DFT results

| Compound | Symmetry | Case | Theory | Remark | Result | expt. |
|---|---|---|---|---|---|---|
| WSnSe4 | Pmn21 | on the lattice of WSnS4 | DFT-LDA | - | density of states within about 0.4 eV of the Fermi energy 0.468 states/eV per atom | - |
| Fe8Co7Ni | P4/mmm, No. 123 | - | LDA (VWN) | - | density of states within about 0.4 eV of the Fermi energy 0.926 states/eV per atom; spin polarisation of the electronic states near the Fermi level -59.15 %; maximum spin magnetic moment on a single atom 2.754 Bohr magnetons | - |
| HfSiCSn | P3m1, No. 156 | on the lattice of GeSiCSn | rVV10 | - | density of states within about 0.4 eV of the Fermi energy 0.528 states/eV per atom | - |
| YMn6Sn6 | P6/mmm, No. 191 | - | optB88-vdW | doubtful: the average over energy may be far from the value at the Fermi level itself, and can even change the other way | density of states within about 0.4 eV of the Fermi energy 0.584 states/eV per atom; spin polarisation of the electronic states near the Fermi level -9.27 % | - |
| NbO2 | C2/m | - | GGA-PBEsol | - | density of states within about 0.4 eV of the Fermi energy 0.316 states/eV per atom | - |
| Al3S4 | Fd-3m, No. 227 | +3.38% shear strain between [001] and [110] | GGA-PBEsol | - | density of states within about 0.4 eV of the Fermi energy 0.230 states/eV per atom; energy relative to the unstrained structure 1.923 meV atom⁻¹; shearing stress (τ) 0.999 GPa | - |
| Nb3CN2 | Pmmn | -2% biaxial strain in the (001) plane | WC | - | density of states within about 0.4 eV of the Fermi energy 0.445 states/eV per atom | - |
| NbW3S4Se4 | P3m1 | - | DFT-LDA | - | density of states within about 0.4 eV of the Fermi energy 0.206 states/eV per atom | - |
| Ti3C2Ge MAX phase | - | - | LDA (VWN) | - | density of states within about 0.4 eV of the Fermi energy 0.318 states/eV per atom | - |
| Sn2GeSiSe8 | Cmm2, No. 35 | - | GGA-PBEsol | - | density of states within about 0.4 eV of the Fermi energy 0.429 states/eV per atom | - |
| WTi3O8 | C2/m, No. 12 | +1% biaxial strain in the (001) plane | DFT-LDA | - | density of states within about 0.4 eV of the Fermi energy 0.526 states/eV per atom; maximum spin magnetic moment on a single atom 0.001 Bohr magnetons | - |
| ζ-CrZn13 | - | - | GGA-PBEsol | - | density of states within about 0.4 eV of the Fermi energy 0.328 states/eV per atom | - |
| Mo3Si5C8 | P3m1 | +2% biaxial strain in the (10-10) plane | optB86b-vdW | - | density of states within about 0.4 eV of the Fermi energy 0.407 states/eV per atom | - |
| Fe | I4/mmm | - | r²SCAN | - | density of states within about 0.4 eV of the Fermi energy 1.105 states/eV per atom; maximum spin magnetic moment on a single atom 2.484 Bohr magnetons | Fe (γ (fcc), Fm-3m): ordered moment 0.7 μB (for Fe, approximate, metastable γ-Fe at low temperature) |
| LiAlNi4Se8 | F-43m, No. 216 | - | r²SCAN | - | density of states within about 0.4 eV of the Fermi energy 0.635 states/eV per atom | - |
| Ru3O8 | Cmmm | - | GGA-PBE | - | density of states within about 0.4 eV of the Fermi energy 0.545 states/eV per atom | - |